Simulation summary

## Ba2BeUS5 (No. 36)
r²SCAN+rVV10 results
electron mass parallel to the a-axis: 3.7 m0
effective mass of electrons along the crystallographic c axis: 50 m0

## C2H6ClN5 (No. 19)
r²SCAN+rVV10 results
electron mass parallel to the a-axis: 2.9 m0
me* along b: 43 m0

## SrCaMnF6 (No. 149)
r²SCAN+U results
effective mass of electrons in the (001) plane: 0.57 m0
effective mass of electrons along the crystallographic c axis: 0.55 m0

## C10H14N2O6 (No. 5)
r²SCAN+rVV10 results
effective mass of electrons along the crystallographic c axis: 2.0 m0

## Fr3Lu(PO4)2 (No. 164)
r²SCAN results
effective mass of electrons in the (001) plane: 0.38 m0
effective mass of electrons along the crystallographic c axis: 0.41 m0

## Sm6TcO12 (No. 148)
r²SCAN results
effective mass of electrons in the (001) plane: 7.5 m0
effective mass of electrons along the crystallographic c axis: 4.8 m0

## K6Ti2O7 (P21/c)
r²SCAN results
mn* at 24° to the bc-plane normal: 0.58 m0
me* along b: 0.59 m0
me* (4° from [10−1]): 0.67 m0

## calcite-type ScBO3
r²SCAN results
effective mass of electrons in the (001) plane: 1.6 m0
effective mass of electrons along the crystallographic c axis: 1.6 m0

## CuClF10 (No. 14)
r²SCAN+rVV10 results
me* (16° from [10−1]): 2.1 m0
me* along b: 2.4 m0
me* (19° from [101]): 6.8 m0

## double perovskite Sr2YTaO6
r²SCAN results
electron mass 5° off the ab-plane normal: 0.86 m0
me* along b: 0.88 m0
conduction-band effective mass at 5° from the a axis: 1.0 m0

## ZnAl2B28 (No. 1)
r²SCAN results
me* (25° from [1−10]): 0.72 m0
electron m* at 17° relative to the c axis: 0.82 m0
conduction-band effective mass 14° off the ac-plane normal: 2.2 m0

## ordered Cd0.5Zn0.5S (No. 31)
r²SCAN results
effective mass of electrons along the crystallographic c axis: 0.18 m0
me* along b: 0.19 m0
electron mass parallel to the a-axis: 0.19 m0

## Rb2ZrO3 (Cmcm)
r²SCAN results
electron mass parallel to the a-axis: 0.47 m0
effective mass of electrons along the crystallographic c axis: 0.47 m0
me* along b: 0.49 m0

## TlCd2F5 (No. 63)
r²SCAN results
electron mass parallel to the a-axis: 0.64 m0
me* along b: 0.78 m0
effective mass of electrons along the crystallographic c axis: 1.1 m0

## LiCuMgS2 (No. 49)
r²SCAN results
me* along b: 0.38 m0
effective mass of electrons along the crystallographic c axis: 0.46 m0
electron mass parallel to the a-axis: 0.46 m0

## C12H15NO4S (No. 2)
r²SCAN+rVV10 results
me* at 4° from b: 3.5 m0
me* (24° from [111]): 9.4 m0

## Mn6TiO12 (No. 2)
r²SCAN+U results
me* (21° from [101]): 1.4 m0
me* (6° from [1−1−1]): 2.3 m0
me* (10° from [110]): 3.4 m0

## KY(SeO3)2 (No. 62)
r²SCAN results
me* along b: 3.0 m0
electron mass parallel to the a-axis: 6.0 m0
effective mass of electrons along the crystallographic c axis: 10 m0

## BaSe3 (Cmcm)
r²SCAN+rVV10 results
effective mass of electrons along the crystallographic c axis: 0.15 m0
electron mass parallel to the a-axis: 0.31 m0
me* along b: 0.40 m0

## Na2TlHoI6 (No. 146)
r²SCAN+rVV10 results
effective mass of electrons in the (001) plane: 1.2 m0
effective mass of electrons along the crystallographic c axis: 1.1 m0

## Na3GdMn3O3(AsO4)3 (No. 176)
r²SCAN+U results
effective mass of electrons in the (001) plane: 4.9 m0
effective mass of electrons along the crystallographic c axis: 1.5 m0

## Tl2MoI2Cl4 (No. 12)
r²SCAN+U+rVV10 results
me* along b: 1.4 m0
effective mass of electrons along the crystallographic c axis: 2.0 m0

## MnSn2Br6 (C2/m)
r²SCAN+U+rVV10 results
me* along b: 0.34 m0
electron mass 6° off the ab-plane normal: 0.95 m0
conduction-band effective mass at 6° from the a axis: 1.5 m0

## SrNiF4 (No. 140)
r²SCAN+U results
effective mass of electrons in the (001) plane: 4.1 m0
effective mass of electrons along the crystallographic c axis: 8.6 m0